| Formula | Space group | System | Theory | Remark | Result |
|---|---|---|---|---|---|
| Cu₂MgS₄Si | I-42m | Mn(Mg) center, under the most favorable growth conditions for the defect | r2SCAN with HSE06 band edges | - | formation energy (charge 0, Fermi level at VBM) -0.01 eV |
| Pm-3m YB6(110) on Ima2 Sr2In2O5(100) | - | - | r2SCAN+rVV10 | this method failed a lab check: work of separation | work per unit area to separate the interface into two free surfaces 1.85 J/m^2 |
| clinoenstatite (MgO₃Si) | - | Oᵢ center | DFT-HSE06 | further charges may be stable | (-/0) CTL above the VBM 2.73 eV; (-/0) CTL below the CBM 4.01 eV; (2-/-) CTL above the VBM 3.08 eV; (2-/-) CTL below the CBM 3.65 eV |
| CuNb₃O₈ | P2₁/c | Cuᵢ center | DFT-HSE06 | further charges may be stable | (0/+) CTL above the VBM 1.39 eV; (0/+) CTL below the CBM 0.38 eV |
| CrRh | Cmmm | - | r2SCAN with spin–orbit coupling | - | magnetic anisotropy constant K 0.27 MJ/m³; E_MAE 0.046 meV per magnetic atom |
| rhombohedral perovskite AlLaO₃ | - | (V(Al) + Ca(La)) complex | DFT-HSE06 | a level of Ca_La–v_Al may be missing | E_bind for EF at midgap (positive = bound) -0.43 eV; E_bind for EF at the CBM (positive = bound) -0.43 eV |
| RbH(110) deposited on Bi₂O₂Te(103) | - | - | r2SCAN+rVV10 with HSE06 band edges | - | CBM of RbH relative to Bi₂O₂Te 1.93 eV |
| O₆RhSr₂Zn | I4/m | - | r2SCAN with spin–orbit coupling | - | orbital magnetic moment of rhodium with spins along c 0.010 μ_B; Rh orbital moment for magnetization along [110] 0.013 μ_B |